Computed values

Pd7CuAs2(100) (space group I4/mmm), 5.9-Å-thick slab | optB88-vdW | theoretical bandgap energy: 0.00 eV
Hf4ZrC4N (space group R3m), neutral N interstitial, 40-atom cell, from the pure elements | r2SCAN | E_form: 2.38 eV
TaNbWMo (space group F-43m), neutral antisite W on the Mo sublattice (W(Mo)), periodic cell with 32 atoms | OFR2 | density of states within about 0.4 eV of the Fermi energy: 0.759 states/eV per atom
Ti8Co3Ag (space group P4/mmm), Cd substituting for Ag, 1 in 4 | PBEsol (remark: doubtful) | total spin moment ms of the cell: 2.913 μ_B